Simulation summary

With r2SCAN+rVV10, we obtain for Li5Cd2Bi5 in P4mm a net magnetic moment of 0.00 μB per atom.

With r2SCAN+rVV10, we obtain for Cs₃SbS₃ in P2₁3 a net magnetic moment of 0.00 μB per atom.

With r2SCANh, we obtain for NaSbP₂S₆ in R3 a net magnetic moment of 0.00 μB per atom.

Calculations on Li₂IrSi₃ in P6₃/mmc with DFT-r2SCAN yield a net magnetic moment of 0.00 μB per atom.